With Stillinger-Weber (force field), we obtain for Hg6S2Se3Te [P3m1] a compression modulus of 54 GPa. Calculations on Ga3AlN4 [Cm] (+1.5% uniaxial strain along [001]) with vdW-DF yield a calculated bandgap of 2.6 eV. In experiments on Al0.25Ga0.75N (alloy), the optical gap is 4.2 eV (film, nanostructure, 10 K, approximate absorption edge, waveguide layer in GaN quantum dot heterostructure, photoluminescence excitation). Calculations on CdZrN2 [R-3m] (cell parameters taken from SrZrN2) with GGA-PBE yield a lowest optical phonon frequency at Γ (imaginary shown as negative) of -67.12 cm^-1. With PET-MAD-S 1.6+D3(BJ) (machine-learned potential), we obtain for ordered Ga0.625Al0.375Te [P3m1] a stiffness matrix element C44 of 9.18 GPa. With revPBE, we obtain for Na2ZnSiO4 [Pc] (+2.4% biaxial strain in the (001) plane, other dimensions held) (remark: doubtful) a harmonic mean of the directional hole effective masses of 5.438 m_e. Calculations on Li3As [Fm-3m] with PBE0 yield a calculated minimum vertical band gap of 3.928 eV. Calculations on GaAlNP [Pmm2] with WC (remark: doubtful) yield a density of states within about 0.2 eV of the Fermi energy of 0.040 states/eV per atom. Calculations on InBSb2 [P3m1] (biaxially strained by -0.8% in the (11-20) plane) with PBE+D3(BJ) yield an average electron speed at the Fermi level of 4.573 10⁵ m/s. With LDA, we obtain for ordered SnS0.6Se1.4 [P3m1] (biaxially strained by -1.5% in the (0001) plane) a calculated bandgap of 0.4 eV. With GGA-PBE, we obtain for CsTmNiTe3 [Cmcm] an E_f of -1.1 eV atom⁻¹. With SevenNet-0 (machine-learned potential), we obtain for ordered Ta0.5Nb0.5Mo2 [F-43m] an isotropic aggregate VP of 4.768 km/s, a polycrystalline shear wave velocity of 1.601 km/s and a Debye temperature ΘD from the average sound velocity of 209.4 K. With GGA-PBE, we obtain for Ti3VC2N2 [R-3m] a volume per atom of 10 A^3/atom.